Simulation summary

Q: What does HISS give for N-decorated O vacancy near the interface of amorphous SiO2 on amorphous InGaZnO4 (3.3 angstroms inside the InGaZnO4 (amorphous) from interface 1) (remark: one site in one model; one charge is only metastable; the glass itself may hold the carrier; the passivant doesn't stay bonded at the defect; includes a wider rearrangement of the stack; an unsure charge correction; the same calculation in HSE06 missed its lab check)?
A: The thermodynamic charge-state transition energy (+5/+4) measured from the valence band top of amorphous InGaZnO4 is 3.61 eV.